Calculated properties

| Compound | Symmetry | Case | Theory | Conduction band minimum below the vacuum level [eV] |
|---|---|---|---|---|
| Cs2Na3TlO4 | P21/c | (001) slab, Na termination above Na and O, from the bulk band edges | DFT (r2SCAN) | 1.30 |